First-principles data

HSE06 on r²SCAN+rVV10 geometries run on Mg substituting for Ga at the 180° domain wall on (213̄0) in wurtzite GaN, IDB* wall with one kink per 2.5 unit cells, moving by kink propagation, q = -1, wall area per defect 87 Å² (remark: not checked against measurements; uncorrected for its images' field, which can attract the wall) finished: barrier to the wall stepping through the defect in the more favourable direction = 1.060 eV, barrier to the wall stepping through the defect in the less favorable direction = 1.064 eV, overall energy barrier for the domain wall to pass the defect, easier direction = 1.231 eV, maximum cumulative energy rise as the domain wall passes the defect, harder direction = 1.289 eV